DFT results

formula  space group  system  functional  remark  surface formation energy [J m⁻²]
pyrite-type MgF2  -  (001) surface, t_film = 7.4 Å  SevenNet-l3i5 (machine-learned potential)  -  0.70
NiAsP  Pca21  (010) surface, 16.7 Å film  LDA  doubtful: it includes the strain energy of another functional's geometry  1.10
Co2HfSi  P4/mmm, no. 123  (110) surface, t_film = 3.9 Å  PBE  doubtful: it includes the strain energy of another functional's geometry  1.58
MoPb2  P6222  (0001) surface, 7.6 Å film  MACE-MPA-0 (machine-learned potential)  -  0.50
AlGa2P2Sb  P3m1, no. 156  (11-20) surface, t_film = 4.1 Å  PET-MAD-S 1.6+D3(BJ) (machine-learned potential)  -  0.66
MoW  Cmme, no. 67  (110) surface, t_film = 6.4 Å  EAM (force field)  -  2.77
HfCo2Si2  I4/mmm, no. 139  (100) surface, t_film = 7.4 Å  MACE-MPA-0 (machine-learned potential)  -  2.41
WGeSi  P4/nmm, no. 129  (100) surface, t_film = 9.8 Å  PBEsol  -  2.55
Al3PAsSb  Cm, no. 8  (010) surface, t_film = 8.2 Å  r²SCAN  doubtful: it includes the strain energy of another functional's geometry  0.77
B2NP  R3m, no. 160  (11-20) surface, t_film = 4.3 Å  PBEsol  -  1.11
TiKPBr  R3m, no. 160  (11-20) surface, t_film = 7.5 Å  PBEsol  doubtful: the cells may differ in a second way, such as a distortion that only some of them made, so their differences needn't come from the stated change  0.10
InSc3N4  P4/mmm, no. 123  (110) surface, t_film = 6.8 Å  PET-OMAD-S (machine-learned potential)  -  1.18
Mo3WTa2  Amm2, no. 38  (010) surface, t_film = 6.9 Å  r²SCAN  doubtful: it includes the strain energy of another functional's geometry  3.05
C54 TiSi2  -  (010) surface, t_film = 10.2 Å  PBE  doubtful: it includes the strain energy of another functional's geometry  1.91
marcasite-type RuP2  -  (100) surface, t_film = 12.8 Å  LDA  doubtful: it includes the strain energy of another functional's geometry  2.93
Ni2MnGa  I4/mmm  (100) surface, 5.7 Å film  PET-OMat-S (machine-learned potential)  -  1.78